{"compound": "Y4SnAsS2", "space_group": "P2/m", "method": "r2SCAN", "formation energy [eV per atom]": -1.81}
{"compound": "Hf3TiO8", "space_group": "I-42m", "method": "HSE06", "formation energy [eV per atom]": -3.49}
{"compound": "YAu", "space_group": "Cmcm", "method": "r2SCAN+SOC", "formation energy [eV per atom]": -1.02}
{"compound": "CsCl-type RuSi", "space_group": "Pm-3m", "measured": "RuSi (phase not stated): formation enthalpy = -67 kJ/mol (298 K)", "method": "TM", "formation energy [eV per atom]": -0.80}
{"compound": "AgCuZn4", "space_group": "C2/m", "method": "PET-OMat-S (machine-learned potential)", "formation energy [eV per atom]": -0.04}
{"compound": "InAl3PBi3", "space_group": "Pmm2", "method": "PET-OMAD-S (machine-learned potential)", "formation energy [eV per atom]": 0.00}
{"compound": "ZrS2", "space_group": "Fd-3m", "measured": "ZrS2 (hexagonal, P-3m1): formation enthalpy = -577.4 kJ/mol (298 K)", "method": "MS-PBEl", "formation energy [eV per atom]": -1.57}
{"compound": "HfNb2Si3Ge3", "space_group": "C2", "method": "r2SCAN+SOC", "formation energy [eV per atom]": -0.42}
{"compound": "Hf4NbC4", "space_group": "I4/m", "method": "LDA", "remark": "doubtful: it includes the strain energy of another functional's geometry", "formation energy [eV per atom]": -0.85}
{"compound": "Zn4SeSTe2", "space_group": "Ama2", "method": "PET-OMat-S (machine-learned potential)", "formation energy [eV per atom]": -0.59}
{"compound": "Ni3AuSn3", "space_group": "Cm", "method": "HSE06", "remark": "doubtful: it includes the strain energy of another functional's geometry", "formation energy [eV per atom]": -0.16}
{"compound": "C6H5FN2S2", "space_group": "P21/c", "method": "rVV10", "formation energy [eV per atom]": -0.10}
{"compound": "Hg2MgSTe2", "space_group": "I-4m2", "method": "LDA", "formation energy [eV per atom]": -0.39}
{"compound": "NaCuHgSiS4", "space_group": "I-4", "method": "LDA", "formation energy [eV per atom]": -0.67}
{"compound": "LaCu2AsP", "space_group": "Cmmm", "method": "r2SCAN", "formation energy [eV per atom]": -0.80}
{"compound": "MgCo2", "space_group": "Fd-3m", "method": "r2SCAN", "formation energy [eV per atom]": -0.01}